An O atom (of a hydroxyl; neighbours Ga at 1.88 Å (which has 4 O), Zn at 2.09 Å (4 O), Zn at 2.12 Å (5 O); H at 0.976 Å; 0.98 Å from the defect) at interstitial H (charge +1; as a hydroxyl; nearest metals Ga at 2.3 Å, Zn at 2.6 Å, Zn at 2.7 Å, Ga at 2.9 Å and In at 3.1 Å) in low-density amorphous InGaZnO4 (5.53 g/cm³) (broadened by 1 eV, energy scale aligned to the experimental peak of ZnO) was studied in LAK with a full core hole on r2SCAN geometries (remark: such values missed their lab check; a learned potential made the glass), where its O K-edge absorption threshold (taken at a cross-section of 0.25 Mb) equals 534.40 eV, its normalized first moment of the O K-edge XAS spectrum over 528–548 eV equals 539.25 eV and its E_peak of the O K-edge absorption (single peak) equals 537.7 eV.
The mean spectrum of 8 random O atoms in amorphous In-Zn oxide (In:Zn = 1:3) (defect-free, quenched sample 4, 1 eV broadening, energy scale calibrated to ZnO's measured peak) was studied in LAK with a full core hole on r2SCAN geometries (remark: such values missed their lab check; a learned potential made the glass), where its O K-edge absorption threshold (taken at a cross-section of 0.25 Mb) equals 531.92 eV, its normalized first moment of the O K-edge XAS spectrum over 528–548 eV equals 538.44 eV and its E_peak of the O K-edge absorption (single peak) equals 534.4 eV.
An O atom (neighbours Ga at 1.90 Å (which has 5 O), In at 2.12 Å (5 O), In at 2.17 Å (5 O), In at 2.35 Å (5 O); 3.16 Å from the defect) at an O vacancy (charge +2; the missing O was bonded to 2 In and 2 Zn; nearest metals In at 2.0 Å, Zn at 2.4 Å, In at 2.7 Å, Zn at 2.8 Å and In at 3.4 Å) in amorphous In-Ga-Zn-O (In:Ga:Zn = 4:1:1) (broadened by 1 eV, energy scale aligned to the experimental peak of ZnO) was studied in LAK with a full core hole on r2SCAN geometries (remark: such values missed their lab check; a learned potential made the glass; includes a lasting rearrangement of the glass), where its O K-edge absorption threshold (taken at a cross-section of 0.25 Mb) equals 531.73 eV, its normalized first moment of the O K-edge XAS spectrum over 528–548 eV equals 538.48 eV, its location of the 1st of 3 maxima in the O K-edge absorption cross-section equals 534.3 eV, its O K-edge NEXAFS peak energy (2nd peak out of 3) equals 536.5 eV and its oxygen K-edge NEXAFS peak position (3rd peak out of 3) equals 540.9 eV.
Within r2SCAN with half a core hole, an O atom (neighbours Zn at 2.02 Å (which has 5 O), In at 2.09 Å (4 O), In at 2.32 Å (5 O), In at 2.33 Å (5 O); 2.53 Å from the defect) at an O vacancy (charge +2; the missing O was bonded to 1 In, 1 Ga and 1 Zn; nearest metals Zn at 2.1 Å, Ga at 2.4 Å, In at 2.5 Å, In at 3.0 Å and Zn at 3.0 Å) in amorphous In-Ga-Zn-O (In:Ga:Zn = 4:2:3) (broadened by 1 eV, energy scale aligned to the experimental peak of ZnO) (remark: such values missed their lab check; a learned potential made the glass) is found to have an O K-edge absorption threshold (taken at a cross-section of 0.25 Mb) of 530.79 eV, a normalized first moment of the O K-edge XAS spectrum over 528–548 eV of 538.19 eV, a location of the 1st of 4 maxima in the O K-edge absorption cross-section of 534.9 eV, an O K-edge NEXAFS peak energy (2nd peak out of 4) of 537.0 eV, an oxygen K-edge NEXAFS peak position (3rd peak out of 4) of 542.1 eV and a position of the 4th of 4 absorption peaks at the O K edge of 546.0 eV.
Within LAK with a full core hole on r2SCAN geometries, an O atom (neighbours Zn at 1.87 Å (which has 4 O), In at 2.03 Å (5 O), In at 2.14 Å (6 O); 2.9 Å from the defect) at an O vacancy (charge +2; the missing O was bonded to 2 In and 1 Ga; nearest metals In at 2.2 Å, Ga at 2.5 Å, Zn at 3.2 Å, Zn at 3.3 Å and In at 3.3 Å) in amorphous In-Ga-Zn-O (In:Ga:Zn = 5:1:6) (broadened by 1 eV, energy scale aligned to the experimental peak of ZnO) (remark: such values missed their lab check; a learned potential made the glass; includes a lasting rearrangement of the glass) is found to have an O K-edge absorption threshold (taken at a cross-section of 0.25 Mb) of 531.22 eV, a normalized first moment of the O K-edge XAS spectrum over 528–548 eV of 538.56 eV, a location of the 1st of 4 maxima in the O K-edge absorption cross-section of 533.5 eV, an O K-edge NEXAFS peak energy (2nd peak out of 4) of 540.5 eV, an oxygen K-edge NEXAFS peak position (3rd peak out of 4) of 544.1 eV and a position of the 4th of 4 absorption peaks at the O K edge of 546.3 eV.
An O atom (of a hydroxyl; neighbours Ga at 1.91 Å (which has 5 O), Ga at 1.95 Å (5 O); H at 0.978 Å; 0.98 Å from the defect) at interstitial H (charge +1; as a hydroxyl; nearest metals Ga at 2.4 Å, In at 2.5 Å, Ga at 2.5 Å, In at 2.6 Å and In at 3.3 Å) in amorphous In-Ga oxide (In:Ga = 3:1) (1 eV broadening, energy scale calibrated to ZnO's measured peak) was studied in r2SCAN with half a core hole (remark: such values missed their lab check; a learned potential made the glass), where its O K-edge absorption threshold (taken at a cross-section of 0.25 Mb) equals 534.48 eV, its normalized first moment of the O K-edge XAS spectrum over 528–548 eV equals 540.79 eV, its location of the 1st of 4 maxima in the O K-edge absorption cross-section equals 536.8 eV, its O K-edge NEXAFS peak energy (2nd peak out of 4) equals 539.7 eV, its oxygen K-edge NEXAFS peak position (3rd peak out of 4) equals 543.7 eV and its position of the 4th of 4 absorption peaks at the O K edge equals 546.9 eV.
Within LAK with a full core hole on r2SCAN geometries, an O atom (neighbours In at 2.15 Å (which has 6 O), In at 2.19 Å (6 O), In at 2.25 Å (6 O), In at 2.27 Å (6 O)) in amorphous In-Ga-Zn-O (In:Ga:Zn = 2:1:1) (quenched, defect-free, sample ID 3, 1 eV broadening applied, energy calibrant: measured ZnO peak) (remark: such values missed their lab check; a learned potential made the glass) is found to have an O K-edge absorption threshold (taken at a cross-section of 0.25 Mb) of 531.37 eV, a normalized first moment of the O K-edge XAS spectrum over 528–548 eV of 538.24 eV, a location of the 1st of 3 maxima in the O K-edge absorption cross-section of 533.4 eV, an O K-edge NEXAFS peak energy (2nd peak out of 3) of 538.6 eV and an oxygen K-edge NEXAFS peak position (3rd peak out of 3) of 546.8 eV.
Within LAK with a full core hole on r2SCAN geometries, an O atom (neighbours Ga at 1.82 Å (which has 4 O), Ga at 1.90 Å (5 O), Ga at 1.97 Å (5 O)) in amorphous Ga2O3 (defect-free, quenched sample 3, 1 eV broadening, energy scale calibrated to ZnO's measured peak) (remark: such values missed their lab check; a learned potential made the glass) is found to have an O K-edge absorption threshold (taken at a cross-section of 0.25 Mb) of 532.61 eV, a normalized first moment of the O K-edge XAS spectrum over 528–548 eV of 538.87 eV, a location of the 1st of 3 maxima in the O K-edge absorption cross-section of 534.9 eV, an O K-edge NEXAFS peak energy (2nd peak out of 3) of 538.4 eV and an oxygen K-edge NEXAFS peak position (3rd peak out of 3) of 541.5 eV.
Within r2SCAN with half a core hole, an O atom (neighbours In at 2.04 Å (which has 4 O), In at 2.08 Å (6 O), In at 2.15 Å (5 O); 2.31 Å from the defect) at an O vacancy (charge 0; the missing O was bonded to 4 In; nearest metals In at 1.8 Å, In at 2.0 Å, In at 2.6 Å, In at 3.0 Å and In at 3.7 Å) in In2O3 with an amorphous structure (broadened by 1 eV, energy scale aligned to the experimental peak of ZnO) (remark: such values missed their lab check; a learned potential made the glass; it may ionize in a larger cell) is found to have an O K-edge absorption threshold (taken at a cross-section of 0.25 Mb) of 530.73 eV, a normalized first moment of the O K-edge XAS spectrum over 528–548 eV of 538.22 eV, a location of the 1st of 4 maxima in the O K-edge absorption cross-section of 532.9 eV, an O K-edge NEXAFS peak energy (2nd peak out of 4) of 534.5 eV, an oxygen K-edge NEXAFS peak position (3rd peak out of 4) of 537.3 eV and a position of the 4th of 4 absorption peaks at the O K edge of 539.6 eV.
Within r2SCAN with half a core hole, an O atom (neighbours Ga at 1.82 Å (which has 4 O), Zn at 2.01 Å (4 O), In at 2.08 Å (4 O); 2.77 Å from the defect) at an O vacancy (charge +2; the missing O was bonded to 1 Ga and 3 Zn; nearest metals Ga at 2.1 Å, Zn at 2.2 Å, Zn at 2.3 Å, Zn at 2.7 Å and Zn at 3.2 Å) in amorphous In-Ga-Zn oxide (In:Ga:Zn = 2:1:2) (1 eV broadening, energy scale calibrated to ZnO's measured peak) (remark: such values missed their lab check; a learned potential made the glass; includes a lasting rearrangement of the glass) is found to have an O K-edge absorption threshold (taken at a cross-section of 0.25 Mb) of 531.17 eV, a normalized first moment of the O K-edge XAS spectrum over 528–548 eV of 538.72 eV, a location of the 1st of 3 maxima in the O K-edge absorption cross-section of 534.2 eV, an O K-edge NEXAFS peak energy (2nd peak out of 3) of 537.6 eV and an oxygen K-edge NEXAFS peak position (3rd peak out of 3) of 543.2 eV.
Within r2SCAN with half a core hole, an O atom (neighbours Ga at 1.84 Å (which has 5 O), Ga at 1.87 Å (5 O), In at 2.08 Å (5 O)) in amorphous In-Ga-Zn-O (In:Ga:Zn = 1:2:1) (quenched, defect-free, sample ID 3, 1 eV broadening applied, energy calibrant: measured ZnO peak) (remark: such values missed their lab check; a learned potential made the glass) is found to have an O K-edge absorption threshold (taken at a cross-section of 0.25 Mb) of 532.42 eV, a normalized first moment of the O K-edge XAS spectrum over 528–548 eV of 539.37 eV, a location of the 1st of 4 maxima in the O K-edge absorption cross-section of 534.7 eV, an O K-edge NEXAFS peak energy (2nd peak out of 4) of 538.1 eV, an oxygen K-edge NEXAFS peak position (3rd peak out of 4) of 540.2 eV and a position of the 4th of 4 absorption peaks at the O K edge of 542.7 eV.